Simulation summary

alpha-MoO3 (Pnma), Ge substituting for O (site 1 of 3), 8.33% Ge | DFT-LDA | calculated gap between filled and empty levels: 0.000 eV